Crystal; Space group; Case; Functional; Calculated E_LUMO − E_HOMO [eV]
In₈PAs₆Sb; Cm, no. 8; In_As⁰ (site 3 of 6), supercell of 32 atoms; HSE; 0.000
Ba₃SiO₅ (tribarium silicate); I4/mcm, no. 140; Ru_Si, 1 in every 4 substituted; DFT-LDA; 0.000
Sr₃SiO; Pnma, no. 62; P_O, with 25% phosphorus; HSE; 0.000
Hf2Pt; Fd-3m; Zr substituting for Hf (14-fold site), 1 in 16; GGA-PBEsol; 0.000